Crystal & Space group & System & Theory & Remark & Result \\
\hline
ordered W$_{0.5}$Mo$_{0.5}$O$_3$ & Imma & under biaxial strain of +1% in the (100) plane & r²SCAN & - & ΔE vs. the undeformed cell 2.969 meV per atom; mean in-plane stress σ$_∥$ (positive = tensile) 3.689 GPa \\
α-BaSnP$_2$O$_8$ & - & uniaxial ε_[001] = +2.4%, ε$_⊥$ = 0 & GGA-PBE & - & ΔE vs. the undeformed cell 3.150 meV per atom; uniaxial tensile stress (negative in compression) 2.698 GPa \\
Hf2ZrTiO8 & P-42m & -4.5% biaxial strain in the (001) plane, other dimensions held & SevenNet-l3i5 (machine-learned potential) & - & ΔE vs. the undeformed cell 74.59 meV per atom; mean in-plane stress σ$_∥$ (positive = tensile) -26.00 GPa \\
Ga$_3$B$_3$N$_5$As & P3m1 & under biaxial strain of -0.8% in the (0001) plane & PBE+D3(BJ) & - & ΔE vs. the undeformed cell 1.880 meV per atom; mean in-plane stress σ$_∥$ (positive = tensile) -3.635 GPa \\
Be5Fe2Al4 & C2/m & +2.4% biaxial strain in the (001) plane & PET-OMat-S (machine-learned potential) & - & ΔE vs. the undeformed cell 11.72 meV per atom; mean in-plane stress σ$_∥$ (positive = tensile) 6.650 GPa \\
CsCl-type FeAl & - & under biaxial strain of -1.2% in the (001) plane & MEAM (force field) & - & ΔE vs. the undeformed cell 1.067 meV per atom; mean in-plane stress σ$_∥$ (positive = tensile) -1.083 GPa \\
ordered PbZr$_{0.5}$Ti$_{0.5}$O$_3$ & I4mm & under biaxial strain of -0.8% in the (001) plane & PET-MAD-S 1.6 (machine-learned potential) & - & ΔE vs. the undeformed cell 1.149 meV per atom; mean in-plane stress σ$_∥$ (positive = tensile) -1.633 GPa \\
L11 CoPt & - & uniaxial ε_[0001] = -4.5%, ε$_⊥$ = 0 & SevenNet-0 (machine-learned potential) & - & ΔE vs. the undeformed cell 28.31 meV per atom; uniaxial tensile stress (negative in compression) -15.03 GPa \\
Hf$_2$PtNiSn$_2$ & R3m & under biaxial strain of +1.5% in the (0001) plane, other dimensions fixed & MACE-MPA-0 (machine-learned potential) & - & ΔE vs. the undeformed cell 8.753 meV per atom; mean in-plane stress σ$_∥$ (positive = tensile) 4.433 GPa \\
ordered SnSe$_{0.5}$Te$_{0.5}$ & P4/mmm & under biaxial strain of +1.5% in the (100) plane & r²SCAN & - & ΔE vs. the undeformed cell 3.724 meV per atom; mean in-plane stress σ$_∥$ (positive = tensile) 1.251 GPa \\
Sn3GeS8 & - & sheet, +3% uniaxial strain along a shortest lattice vector, other dimensions held & GGA-PBEsol & - & ΔE vs. the undeformed cell 7.011 meV per atom; uniaxial stress (tension positive) 2.070 N/m \\
eta2-AlCu & - & uniaxial ε_[100] = +1.6%, ε$_⊥$ = 0 & EAM (force field) & - & ΔE vs. the undeformed cell 2.954 meV per atom; uniaxial tensile stress (negative in compression) 4.357 GPa \\
ordered PbS$_{0.25}$Se$_{0.25}$Te$_{0.5}$ & R3m & under biaxial strain of +1% in the (0001) plane & LDA & - & ΔE vs. the undeformed cell 1.267 meV per atom; mean in-plane stress σ$_∥$ (positive = tensile) 0.720 GPa \\
MoSSe & P-6m2 & under biaxial strain of -2.25% in the (0001) plane & LDA & - & ΔE vs. the undeformed cell 16.26 meV per atom; mean in-plane stress σ$_∥$ (positive = tensile) -6.487 GPa \\
ordered Sc$_{0.75}$Ga$_{0.25}$N & R-3m & under biaxial strain of -3.6% in the (0001) plane, other dimensions fixed & GGA-PBEsol & - & ΔE vs. the undeformed cell 52.85 meV per atom; mean in-plane stress σ$_∥$ (positive = tensile) -23.35 GPa \\
PtNi$_3$Si$_4$ & Cmc2$_1$ & uniaxially strained by -1.6% along [010] & GFN1-xTB (tight binding) & doubtful: it relaxed to a cell whose proportions differ from the given one's by over 8% & ΔE vs. the undeformed cell 0.493 meV per atom; uniaxial tensile stress (negative in compression) -1.031 GPa \\
ordered MoTe$_{0.75}$S$_{1.25}$ & Cm & under biaxial strain of -0.5% in the (100) plane & PET-OMat-S+D3(BJ) (machine-learned potential) & - & ΔE vs. the undeformed cell 0.663 meV per atom; mean in-plane stress σ$_∥$ (positive = tensile) -1.086 GPa \\
TlBiSe$_2$ & R-3m & under biaxial strain of +2.4% in the (0001) plane & GGA-PBEsol & - & ΔE vs. the undeformed cell 6.521 meV per atom; mean in-plane stress σ$_∥$ (positive = tensile) 1.490 GPa \\
In3GaP2As2 & Cm & +2% biaxial strain in the (001) plane, other dimensions held & GGA-PBE & - & ΔE vs. the undeformed cell 8.119 meV per atom; mean in-plane stress σ$_∥$ (positive = tensile) 2.385 GPa \\
Si6GeSn5 & P3m1 & -2% biaxial strain in the (0001) plane & GFN1-xTB (tight binding) & - & ΔE vs. the undeformed cell 6.891 meV per atom; mean in-plane stress σ$_∥$ (positive = tensile) -2.133 GPa \\
8H-ZnS & - & under biaxial strain of -1% in the (10-10) plane & PET-MAD-S 1.6 (machine-learned potential) & - & ΔE vs. the undeformed cell 1.577 meV per atom; mean in-plane stress σ$_∥$ (positive = tensile) -1.329 GPa \\
ordered Hf$_{0.25}$Zr$_{0.75}$O$_2$ & P-4m2 & under biaxial strain of -2.4% in the (001) plane & rSCAN & - & ΔE vs. the undeformed cell 25.55 meV per atom; mean in-plane stress σ$_∥$ (positive = tensile) -15.38 GPa \\
ScMg$_2$Se$_3$F & P-6m2 & under biaxial strain of +3% in the (0001) plane & WC & - & ΔE vs. the undeformed cell 17.17 meV per atom; mean in-plane stress σ$_∥$ (positive = tensile) 4.818 GPa \\
Li8SiGeO8 & Amm2 & -0.8% uniaxial strain along [010] & GGA-PBEsol & - & ΔE vs. the undeformed cell 0.348 meV per atom; uniaxial tensile stress (negative in compression) -1.158 GPa \\